{"formula": "FH2MgRb", "sg": "P4/mmm, no. 123", "case": "under uniaxial strain of +1.5% in the [110] direction", "xc": "HSE06", "volume [Å³ per atom]": 13.9}
{"formula": "HfSn2Te6 (hafnium tin telluride)", "sg": "P-3m1, no. 164", "xc": "r2SCAN+D3(BJ)", "volume [Å³ per atom]": 32.2}
{"formula": "Hg3ZnSe4 (mercury zinc selenide)", "sg": "I-42m, no. 121", "xc": "Stillinger-Weber (force field)", "volume [Å³ per atom]": 26.7}
{"formula": "As2CoO6", "sg": "P-31m, no. 162", "xc": "r2SCAN+rVV10", "remark": "not the ground state", "volume [Å³ per atom]": 9.8}
{"formula": "BCo2GeLa", "sg": "I4mm, no. 107", "xc": "PET-OMat-S (machine-learned potential)", "volume [Å³ per atom]": 15.5}
{"formula": "Al3GaN2P2", "sg": "P3m1, no. 156", "case": "+3% (0001) biaxial strain", "xc": "vdW-DF2", "volume [Å³ per atom]": 17.2}
{"formula": "C2NbSi", "sg": "R3m, no. 160", "xc": "PET-OMAD-S (machine-learned potential)", "volume [Å³ per atom]": 12.2}
{"formula": "Ga2Al3Sb5 (gallium aluminum antimonide)", "sg": "R3m, no. 160", "xc": "PBEsol", "volume [Å³ per atom]": 28.9}